Calculated properties

## In2Sn (space group #225)
MS2 results
volume: 29.9 A^3/atom